Simulation summary

Calculations on the reaction Ga(CH3)2* → GaCH3* + CH3* (decomposition of an adsorbed fragment; the group's CH3 moves to a surface Ga atom that is three or more bonds from its site, and its Ga atom bonds to a surface N atom that is two bonds from its site) at two bonded surface atoms (Ga-H and N-Ga(CH3)2) on otherwise adsorbate-free GaN(101̄0) surface (1.32 nm² cell) with ωB97M-V//r²SCAN+rVV10 (remark: r2SCAN+rVV10 missed its lab check on barriers) yield an activation barrier of 0.24 eV and a reverse barrier of 0.40 eV. With RPBE//r²SCAN+rVV10, we obtain for the reaction O-H* + O-WF5* → (O)2WF4* + HF (later ligand exchange; following O-H* + WF6 → O-WF5* + HF; the grafted W is bonded to one O of the surface) on non-crystalline SiO₂ with 4.1 surface OH per nm² (1.45 nm² cell) (remark: r2SCAN+rVV10 missed its lab check on barriers; one patch of a glass that a learned potential made) an activation barrier of 1.49 eV and a reverse barrier (from the adsorbed products) of 0.81 eV. With r²SCAN+rVV10, we obtain for the reaction Zr(NMe2)4 → ZrC8H24N4* (in which the surface's N-Si bond parts; Zr(NMe2)4 = tetrakis(dimethylamido)zirconium) on amorphous Si3N4 with 4.3 NH2 and 4.3 NH per nm² (1.16 nm² cell) (remark: this method missed its lab check on barriers; its edge-sharing tetrahedra may be unusually reactive; one patch of a glass that a learned potential made; the slab has a lower form) an activation barrier (from the adsorbed state) of 1.28 eV and a transition-state energy (relative to the separated reactants) of 0.07 eV. With HSE06-D3(BJ)//r²SCAN+rVV10, we obtain for the etch step (*Si)SiI3 + I(g) → *Si• + SiI4(g) (I• breaking the last Si-Si back bond; once the site has reacted with 2 HI) on Si(100)-(2×1), with one H on each dimer atom (1.18 nm² cell) (remark: this method missed its lab check on barriers; a barrierless path may exist; a lower path may exist; its electronic state is in doubt; other bonds change too; semilocal DFT tends to lower or remove radicals' barriers) an activation barrier (from the adsorbed state) of 1.45 eV and a reverse barrier (from the adsorbed products) of 2.09 eV. With rev-vdW-DF2//r²SCAN+rVV10, we obtain for the reaction [C2H3O2]* + Mo(MeCp)(CO)2(NO) → [C2H3O2]Mo(MeCp)(CO)(NO)* + CO (Mo(MeCp)(CO)2(NO) = dicarbonyl(methylcyclopentadienyl)(nitrosyl)molybdenum) at a full inhibitor layer of acetic acid (bound by AcOH → C2H3O2* + ½ H2; 5.6 per nm²) on clean (100)-oriented TiN surface (1.78 nm² cell) (remark: not checked against measurements; a higher saddle may lie on the way; an unconfirmed saddle; its electronic state is in doubt; other bonds change too) an activation barrier (from the adsorbed state) of 2.41 eV. Calculations on the etch step *AlCl + *O + HF(g) + H2O(g) → *AlCl-F + *O-H + H2O(g) (HF splitting its H-F bond over AlCl and O, with H2O as the proton's relay) on chlorinated α-Al₂O₃(0001) (terminal Cl: 5.1 nm⁻², bridging OH: 5.1 nm⁻²) (1.37 nm² cell) with rev-vdW-DF2//r²SCAN+rVV10 (remark: not checked against measurements; a barrierless path may exist; a higher saddle may lie on the way; the saddle covers only a later part of the step) yield an activation barrier (from the start of the path) of 0.64 eV, a transition-state energy (relative to the separated reactants) of -0.97 eV and an overall barrier (largest rise from any state to a later one, desorption included) of 1.07 eV. Calculations on the reaction AsH3(g) → AsH2* + H* (dissociative adsorption; AsH2 goes to the Ga atom and H to the Si atom) at the two atoms of one dimer (bare Si and bare Ga) on bare Si(001)-2×1 surface (2.36 nm² cell) with r²SCAN+rVV10 (remark: this method missed its lab check on barriers; a lower path may exist; the adsorbed state is at another site) yield an activation barrier (from the adsorbed state) of 0.95 eV. With r²SCAN+rVV10, we obtain for the reaction C3H7Cl2Si* + H2O → C3H8Cl2OSi + H* at a full inhibitor layer of trichloro(propyl)silane (bound by Si(nPr)Cl3 + H* → SiC3H7Cl2* + HCl; 2.5 per nm²) on amorphous HfO2 with 6.7 OH per nm² (1.19 nm² cell) (remark: this method missed its lab check on layers' densities and losses; a higher saddle may lie on the way; a lower path may exist; one patch of a glass that a learned potential made; other bonds change too) an activation barrier (from the adsorbed state) of 1.63 eV and a transition-state energy (relative to the separated reactants) of 0.80 eV. With r²SCAN+rVV10, we obtain for the reaction C2H5O* → C2H5* + O* at a full inhibitor layer of ethanol (bound by EtOH → C2H5O* + ½ H2; 5.7 per nm²) on bare (0001) face of ruthenium (1.57 nm² cell) (remark: this method missed its lab check on layers' densities and losses; the reference surface relaxed to a lower form) an activation barrier of 1.47 eV. Calculations on the reaction AcOH → OAc* + H* (by O-H scission; AcOH = acetic acid) on bare (111) face of copper (0.88 nm² cell) with r²SCAN+rVV10 (remark: this method missed its lab check on barriers) yield an activation barrier (from the adsorbed state) of 0.68 eV and a transition-state energy (relative to the separated reactants) of 0.01 eV. With r²SCAN+rVV10, we obtain for the reaction SiH4(g) → SiH3* + H* (dissociative adsorption; SiH3 goes to the C atom and H to the Si atom) at an atom of a step's edge and the lower terrace's nearest (bare C and bare Si) on otherwise H-terminated 4H-SiC(0001) with bilayer steps (2.62 nm² cell) (remark: this method missed its lab check on barriers) an activation barrier (from the adsorbed state) of 0.14 eV, a transition-state energy (relative to the separated reactants) of -0.07 eV, a reverse barrier of 3.20 eV and an overall barrier (largest rise from any state to a later one) of 0.14 eV. With rev-vdW-DF2//r²SCAN+rVV10, we obtain for the etch step F2(g) → F (on a further Si) + F (on the site's own Si and its neighbour Ge), with the surface's Si-Ge parted (the first reaction of F2 near the Si-Si back bond of (*Ge)(*GeF)(*Si)SiF) on (2×1)-reconstructed Si₀.₅Ge₀.₅(100) surface with each dimer atom terminated by one fluorine atom (at a site with one Si that starts bonded to F at 1.59, Si at 2.35, Ge at 2.39 and Ge at 2.47 Å, 1.22 nm² cell) (remark: r2SCAN+rVV10 missed its lab check on barriers; another bond may react more easily; one random arrangement of the alloy; the saddle may be that of another motion) an activation barrier (from the adsorbed state) of 0.06 eV, a transition-state energy (relative to the separated reactants) of -0.10 eV, a reverse barrier of 6.42 eV and an overall barrier (largest rise from any state to a later one) of 0.06 eV. With rev-vdW-DF2//r²SCAN+rVV10, we obtain for the reaction Ru(EtCp)(NC4H4) → C11H12NRu* + H* (by C-H scission; Ru(EtCp)(NC4H4) = (ethylcyclopentadienyl)(pyrrolyl)ruthenium) on bare (110) face of molybdenum (1.12 nm² cell) (remark: r2SCAN+rVV10 missed its lab check on barriers; the adsorbed molecule has a nearly broken bond) an activation barrier (from the adsorbed state) of 0.55 eV. With rev-vdW-DF2 on r²SCAN+rVV10 geometries, we obtain for the reaction Hf-O + NH3 → Hf-NH2 + H-O of one molecule with one Hf-O bond in HfSiO₄ in the amorphous state (at one 1.93 Å bond picked for a low transition state, with the attacked Hf bonded to 6 O, and the leaving O to 2 Hf at an angle of 144° to the bond) (remark: barely checked against measurements; a learned potential made the glass; other bonds change too; probably about 0.2 eV too low, to judge by coupled cluster on molecules; the search is unsure in glasses with a metal; includes the molecule's move from another atom, where it may react more easily; the attacked bond doesn't fully break) an activation barrier (from the molecule's lowest state beside the bond) of 0.46 eV. With r²SCAN+rVV10, we obtain for the reaction BH3(g) → BH2* + H* (dissociative adsorption; BH2 goes to the Sn atom and H to the Si atom) at the two atoms of one dimer (bare Si and bare Sn) on bare Si(001)-2×1 surface (2.36 nm² cell) (remark: this method missed its lab check on barriers) an activation barrier (from the adsorbed state) of 0.23 eV, a transition-state energy (relative to the separated reactants) of -1.42 eV and a reverse barrier of 0.25 eV. Calculations on the ligand transfer F* + SiCl4 → Cl* + SiFCl3, which hands Cl to the added Zr atom (originally bonded to 6 F) on β-ZrF₄(100) decorated with a single ZrF₄ unit (1.54 nm² cell) with RPBE//r²SCAN+rVV10 (remark: r2SCAN+rVV10 missed its lab check on barriers) yield an activation barrier (from the adsorbed state) of 0.72 eV, a transition-state energy (relative to the separated reactants) of 1.04 eV, a reverse barrier (from the adsorbed products) of 0.81 eV and an overall barrier (largest rise from any state to a later one, desorption included) of 1.04 eV.